DFT results

Compound  Functional  Remark  Result  observed
GaSb(110) (F-43m)/InAs(110) (F-43m) heterojunction  HSE  -  valence band step from the substrate to the film 0.61 eV  the interface of GaSb with InAs: valence band offset 0.51 eV (GaSb's edge is the higher, (001) face)
AgCl(110) (Fm-3m)/Sb2AsS2(20-1) (C2/m) heterojunction  r2SCAN+rVV10 with HSE06 band edges  -  valence band step from the substrate to the film -1.01 eV; conduction band step from the substrate to the film 0.74 eV  -
F-43m AlAs(110) on P-4m2 AlInP2(112) [zincblende (110)], fit 4  HSE  this method missed its lab check  valence band step from the substrate to the film 0.10 eV; conduction band step from the substrate to the film -0.11 eV  -
CuAlTe2(001) (I-42d)/ZnTe(100) (F-43m) heterojunction, lattice match 2  r2SCAN+rVV10 with dielectric-dependent hybrid r2SCAN band edges  not checked against measurements  valence band step from the substrate to the film 0.37 eV; conduction band step from the substrate to the film 0.30 eV  -